Simulation summary

formula	functional	remark	d<sub>TS</sub>(ad–Co), shortest, lowest-barrier hop [Å]	perpendicular height at the transition state for the most favourable hop, referenced to the clean surface's highest atom [Å]	q<sub>Bader</sub>(TS), lowest-barrier hop [e]	absolute Hirshfeld spin moment of the adatom at the saddle point of the easiest hop [Bohr magnetons]
a single Mo adatom on Co(0001) with Ti in a quarter of its top layer	RPBE	the added element's arrangement is assumed	2.12	1.48	0.03	0.06